When PF2 adsorbed on the Rh(211) surface is calculated with r2SCAN+rVV10//rev-vdW-DF2 (remark: the same calculation in rev-vdW-DF2 missed its lab check; the slab's lower magnetic state isn't used), the formation energy (gas-phase references: HF, PH3, H2) is -3.26 eV. We ran RPBE//rev-vdW-DF2 on NH2 adsorbed at the Ru/Si-terminated (110) face of CsCl-type RuSi (remark: the same calculation in rev-vdW-DF2 missed its lab check) and found that its ΔE_form (ref. NH3(g) and H2(g)) is 0.18 eV. We ran rev-vdW-DF2 on Al(N(CH3)3) adsorbed on Al-terminated RuAl(100) (remark: this method missed its lab check) and found that its formation energy taking Al(s), CH4(g), NH3(g) and H2(g) as the reference states is 2.88 eV. When atomic H adsorbed on Ni/Si-terminated NiSi(111) precovered with 1.3 (Cp) per nm² (1.54 nm² cell) is calculated with optB88-vdW//rev-vdW-DF2 (remark: the same calculation in rev-vdW-DF2 missed its lab check on clean surfaces), the formation energy relative to H2(g) is -0.65 eV. When SiCl adsorbed on Si-terminated tetragonal MoSi2(112) precovered with 14.5 O per nm² (1.24 nm² cell) is calculated with optB88-vdW//rev-vdW-DF2 (remark: the same calculation in rev-vdW-DF2 missed its lab check on clean surfaces; the surface itself rearranges; the layer rearranges into a higher form than its reference, and a lower one may exist; the layer has a lower arrangement that the search missed; may include a further rebuilding of the surface), the formation energy (gas-phase references: SiH4, HCl, H2) is -0.62 eV and the ΔE_ads relative to the clean surface (positive = weaker adsorption) is 0.36 eV. When Mo(C6H6) adsorbed on the Mo(111) surface is calculated with rev-vdW-DF2 (remark: this method missed its lab check), the formation energy referenced to solid Mo and gas-phase CH4 and H2 is 4.17 eV. When O at an interstitial site in amorphous InGaZnO4 formed by cooling at 3 K/ps (at a site where it rests at charge 0 as a peroxide ion, with O bonded to Ga at 1.98 Å, In at 2.39 Å, In at 2.48 Å, and O bonded to Zn at 2.09 Å, Zn at 2.12 Å, Ga at 2.13 Å, Fermi level at the conduction band minimum, against ½O2) is calculated with DD-PBE0 (remark: a learned potential made the glass; not checked against measurements, and a related check on crystals missed; one site in one model; includes a lasting rearrangement of the glass), the E_form, charge state -2 is -1.43 eV. We ran DD-PBE0 on F_i in a-In-Ga-O (In:Ga = 1:5) (at a site where it rests at charge -1 as a fluoride ion, with F bonded to Ga at 1.95 Å, In at 2.16 Å, Fermi level at the conduction band minimum, against ½F2) (remark: a learned potential made the glass; not checked against measurements; one site in one model) and found that its E_form, charge state -1 is -4.31 eV. We ran HISS on N on O's site in amorphous In-Ga-Zn oxide (In:Ga:Zn = 1:1:4) (at an O site originally bonded to Zn at 1.94 Å, Zn at 1.99 Å, Zn at 2.01 Å, Zn at 2.02 Å, Fermi level at the conduction band minimum, against ½N2 and ½O2) (remark: a learned potential made the glass; not checked against measurements, and a related check on crystals missed; a single hole may be bound too weakly; one site in one model; may include the glass's own relaxation) and found that its E_form, charge state 0 is 4.70 eV. When Al(Me-amd)(C2H5) adsorbed on Al/Rh-terminated RhAl(110) (Me-amd: N,N'-dimethylacetamidinate) is calculated with RPBE//rev-vdW-DF2 (remark: the same calculation in rev-vdW-DF2 missed its lab check), the formation energy taking Al(s), CH4(g), NH3(g) and H2(g) as the reference states is 5.33 eV. When an N vacancy near the interface of Si3N4 on Si(111) (3.6 Å into the amorphous Si3N4 from interface 2, at a site bonded to 3 Si, Fermi level at the VBM of Si, against N2 molecules) is calculated with DFT-r2SCAN (remark: one site in one model; the carrier is trapped on other atoms nearby; not converged with the cell's size; not checked against measurements), the E_form(q = +2) is 2.46 eV and the E_form(q = 0) is 2.78 eV. We ran optB88-vdW//rev-vdW-DF2 on CH3C(N)NCH2O adsorbed on the Cu(111) surface (remark: the same calculation in rev-vdW-DF2 missed its lab check) and found that its ΔEf [CH4(g)/NH3(g)/H2O(g)/H2(g) reference] is 4.49 eV. When CHNC adsorbed on the Co(0001) surface is calculated with RPBE//rev-vdW-DF2 (remark: the same calculation in rev-vdW-DF2 missed its lab check), the formation energy (gas-phase references: CH4, NH3, H2) is 4.98 eV. We ran r2SCAN+rVV10//rev-vdW-DF2 on SiHBr2 adsorbed on the Si-terminated Mo3Si(110) surface (remark: the same calculation in rev-vdW-DF2 missed its lab check) and found that its formation energy (gas-phase references: HBr, SiH4, H2) is -3.01 eV. When Cl_i in a-Ga-Zn-O (Ga:Zn = 1:5) (mean over 3 sites with 2 Zn around the defect's anion, Fermi level at the conduction band minimum, against ½Cl2) is calculated with DFT-HSE06 (remark: a learned potential made the glass; not checked against measurements), the E_form, charge state -1 is -1.64 eV. We ran optB88-vdW//rev-vdW-DF2 on Ta(cyclo[CCHCHCHCH]) adsorbed on Al-terminated Al3Ta(110) (remark: the same calculation in rev-vdW-DF2 missed its lab check) and found that its formation energy referenced to solid Ta and gas-phase CH4 and H2 is 5.70 eV. When an H at an O vacancy site in amorphous In Zn oxide with In and Zn in the atomic ratio 1:3 (mean over 10 sites with 1 In + 3 Zn around the site, Fermi level at the conduction band minimum, against ½O2 and ½H2) is calculated with DFT-HSE06 (remark: a learned potential made the glass; not checked against measurements; some of its traps are shallow in r2SCAN, and may ionise in a larger cell), the E_form, charge state -1 is 4.83 eV. When AlH adsorbed on the W(110) surface is calculated with optB88-vdW//rev-vdW-DF2 (remark: the same calculation in rev-vdW-DF2 missed its lab check), the ΔEf vs. Al(s) and H2(g) is -1.01 eV. We ran DFT-r2SCAN on a neutral vacancy on the N sublattice in cubic zirconium(III) nitride [Fm-3m] (rich limits set by the pure elements or spontaneous vacancies, ignoring other compounds) (remark: not checked against measurements) and found that its formation energy under Zr-rich conditions is 0.00 eV and its formation energy under N-rich conditions is 2.21 eV. When cyclo[CCHCHCHCH] adsorbed on Si-terminated CoSi2(111) precovered with 16.1 Si per nm² (1.12 nm² cell) is calculated with r2SCAN+rVV10//rev-vdW-DF2 (remark: the same calculation in rev-vdW-DF2 missed its lab check on clean surfaces), the ΔE_form (ref. CH4(g) and H2(g)) is 6.51 eV and the ΔE_ads relative to the clean surface (positive = weaker adsorption) is 0.26 eV. When OH adsorbed on the Ir(211) surface is calculated with rev-vdW-DF2 (remark: this method missed its lab check), the ΔE_form (ref. H2O(g) and H2(g)) is -0.68 eV. We ran RPBE//rev-vdW-DF2 on SiICH3 adsorbed on Si-terminated TiSi(210) (axes b < c < a) (remark: the same calculation in rev-vdW-DF2 missed its lab check; some starts fell apart, so it may be short-lived) and found that its ΔEf [CH4(g)/SiH4(g)/HI(g)/H2(g) reference] is -0.60 eV. We ran optB88-vdW//rev-vdW-DF2 on CH3N adsorbed on the Ni(111) surface (remark: the same calculation in rev-vdW-DF2 missed its lab check) and found that its formation energy (gas-phase references: CH4, NH3, H2) is 0.40 eV. We ran DFT-HSE06 on the nitrogen-on-oxygen substitutional defect in In2O3 (amorphous) (at an O site originally bonded to In at 2.12 Å, In at 2.15 Å, In at 2.17 Å, In at 2.47 Å, Fermi level at the conduction band minimum, against ½N2 and ½O2) (remark: a learned potential made the glass; not checked against measurements, and a related check on crystals missed; one site in one model; includes a lasting rearrangement of the glass) and found that its E_form, charge state +1 is 4.44 eV. When Cl on O's site in amorphous In-Ga oxide (In:Ga = 3:1) (at an O site originally bonded to Ga at 1.81 Å, Ga at 1.99 Å, In at 2.10 Å, Fermi level at the conduction band minimum, against ½Cl2 and ½O2) is calculated with HISS (remark: a learned potential made the glass; not checked against measurements; one site in one model), the E_form, charge state +1 is 2.67 eV. When the fluorine-on-oxygen substitutional defect in amorphous indium-gallium-zinc oxide (In:Ga:Zn molar ratio of 10:1:1) (mean over sites, Fermi level at the conduction band minimum, against ½F2 and ½O2) is calculated with DD-PBE0 (remark: a learned potential made the glass; not checked against measurements; some sites trap no further electrons), the E_form, charge state +1 is -1.09 eV. We ran optB88-vdW//rev-vdW-DF2 on Sc(cyclo[C(CH2)CHCHCHCH]) adsorbed on Sc/Si-terminated ScSi(010) (axes c < a < b) (remark: the same calculation in rev-vdW-DF2 missed its lab check; the program warned about an electronic state) and found that its formation energy referenced to solid Sc and gas-phase CH4 and H2 is 4.91 eV. We ran DFT-r2SCAN on one added water molecule (whole or as two hydroxyls) in amorphous Ga-Zn oxide (Ga:Zn = 1:1) (at a site beside a void where it rests at charge 0 as two hydroxyls, with O bonded to Ga at 1.85 Å, Zn at 1.99 Å, Zn at 2.49 Å, and O bonded to Ga at 1.98 Å, Zn at 2.01 Å, Zn at 2.09 Å, Fermi level at the conduction band minimum, against water vapour) (remark: a learned potential made the glass; not checked against measurements, and a related check on crystals missed; without dispersion; one site in one model; includes a lasting rearrangement of the glass) and found that its E_form, charge state 0 is -1.02 eV. When the cyclo-CCH2CH2CH(O)CHCH2CH2CH adsorption structure on Ru(0001) is calculated with rev-vdW-DF2 (remark: this method missed its lab check), the formation energy (gas-phase references: H2O, CH4, H2) is 6.35 eV. We ran HSE06 (relaxed in HSE06) on O-site N in amorphous In-Ga mixed oxide ([In]:[Ga] = 2:1) (at an O site originally bonded to Ga at 1.85 Å, In at 2.17 Å, In at 2.18 Å, Ga at 2.23 Å, Fermi level at the conduction band minimum, against ½N2 and ½O2) (remark: a learned potential made the glass; not checked against measurements, and a related check on crystals missed; one site in one model) and found that its E_form, charge state +1 is 5.21 eV, its E_form, charge state 0 is 4.71 eV and its E_form, charge state -1 is 3.91 eV. When H_i in a-In-Ga-Zn-O (In:Ga:Zn = 3:1:2) (mean over sites, Fermi level at the conduction band minimum, against ½H2) is calculated with HSE06 (relaxed in HSE06) (remark: a learned potential made the glass; not checked against measurements; some of its traps are shallow in r2SCAN, and may ionise in a larger cell), the E_form, charge state -1 is 0.84 eV. We ran optB88-vdW//rev-vdW-DF2 on CHCCH adsorbed on Si-terminated IrSi(011) (axes b < a < c) (remark: the same calculation in rev-vdW-DF2 missed its lab check) and found that its ΔE_form (ref. CH4(g) and H2(g)) is 4.26 eV.